[SCAN+rVV10] Ti₆NO₂ in P3̄1m, neutral native O interstitial, 27-site supercell: density of states within about 0.4 eV of the Fermi energy = 0.570 states/eV per atom
[vdW-DF2] AgSbSe₃ in C2/m: density of states within about 0.4 eV of the Fermi energy = 0.442 states/eV per atom